Calculations on TlV(SO₄)₂ in P3̄ with r2SCAN+U yield a formation energy of -1.78 eV/atom.
With r2SCAN+rVV10, we obtain for AgHgI₂ in P1̄ a formation energy of -0.28 eV/atom.